Simulation summary

## gaseous SiH3I⁺, doublet, cation of: iodosilane
ωB97X-D3(BJ) results
Hirshfeld charge of the silicon atom: 0.45 e
Hirshfeld charge on each H atom: -0.01 e
Hirshfeld charge of the iodine atom: 0.57 e
Hirshfeld ρs(Si): 0.03
Hirshfeld ρs per H atom: 0.00
Hirshfeld ρs(I): 0.94

## interstitial Zn in amorphous MgAl₂O₄, charge +2, mean over cells' lowest sites
r2SCAN results
remark: a learned potential made the glass
Zn Bader charge: 1.29 e
total spin moment M_tot: 0 μ_B

## atomic O adsorbed on α-cristobalite SiO2(101) with 4.9 Si-CH3 per nm², coverage 0.61 per nm²
rev-vdW-DF2//r²SCAN+rVV10 results
remark: not checked against measurements; at best metastable, as a reacted form is lower in r2SCAN+rVV10
adsorption energy (negative if bound): -0.21 eV
ΔE_ads relative to ½ O₂(g): 2.87 eV

## wurtzite GaN with 16.7% Zn and 16.7% Si on the cation sublattice, (0001) film at +2% biaxial strain, one quasi-random Ga32Zn8Si8N48 cell
r2SCAN results
remark: not checked against measurements
stiffened longitudinal acoustic velocity along c: 8.06 km s⁻¹